Crystal  System  Method  Remark  Optical dielectric constant along the a axis  Optical dielectric constant along the b axis  High-frequency dielectric constant along c
Ruddlesden–Popper (RP) compound Ba₃Zr₂O₇  stress-free, space group Cmcm, the ideal Ruddlesden-Popper cell's axes a ≤ b  DFT-PBEsol  the same calculation in PBEsol on the r2SCAN+rVV10 structure missed its lab check; functionals give different space groups  4.67  4.67  4.73
anatase TiO2 with 1 Ba for Ti and 1 O vacancy in 12 formula units  lowest arrangement found, stress-free, space group P1, the ideal anatase cell's axes a ≤ b  DFT-PBEsol  the same calculation in PBEsol on the r2SCAN+rVV10 structure missed its lab check; the anatase cell is partly reconstructed  5.97  6.24  5.68
LaLuO₃ perovskite  film orientation (001), biaxial strain 0%, space group Pnma (No. 62), pseudocubic frame with a ≤ b  PBEsol on r2SCAN+rVV10 geometries  this method missed its lab check  4.71  4.52  4.71
rutile TiO2 with 1 Sc for Ti and 1 interstitial Li in 8 formula units  lowest arrangement found, stress-free, space group P-1, the ideal rutile cell's axes a ≤ b  DFT (LDA)  the same calculation in PBEsol on the r2SCAN+rVV10 structure missed its lab check  6.43  6.67  7.72
TiO₂ (rutile)  (001) film coherently strained to WO₂, space group I4̄, ideal rutile axes with a ≤ b  PBEsol on r2SCAN+rVV10 geometries  this method missed its lab check  5.66  5.66  7.73
TiO₂ (rutile)  (100) film strained 25% of the way to the lattice of SnO2, space group Pnn2, the ideal rutile cell's axes  DFT (LDA)  the same calculation in PBEsol on the r2SCAN+rVV10 structure missed its lab check  7.48  7.71  8.82
anatase TiO₂ co-doped with 1 In and 1 V on Ti sites per 8 formula units  lowest arrangement found, stress-free, space group Cmm2, the ideal anatase cell's axes a ≤ b  PBEsol on r2SCAN+rVV10 geometries  this method missed its lab check  6.76  6.38  5.79
SrSnO₃ perovskite  P21/c phase, (111) film, biaxial strain of +2%, a ≤ b ≤ c in pseudocubic notation  DFT (LDA)  the same calculation in PBEsol on the r2SCAN+rVV10 structure missed its lab check  4.48  4.48  4.47